Formula; Symmetry; Case; Theory; Remark; Solution energy (Hf-rich, Zn from bulk Zn) [eV]; Solution energy (B-rich, Zn from bulk Zn) [eV]
hexagonal HfB2; P6/mmm; zinc replacing hafnium, chemical-potential range limited by precipitation of the pure elements or by vacancies forming spontaneously, without other compounds as competing phases; RPBE on r2SCAN geometries; "not checked against measurements; may not be converged with the cell's size"; 4.38; 1.45